Calculated properties

BaAlBO4 (Cm) | r2SCAN | energy of formation: -3.09 eV per atom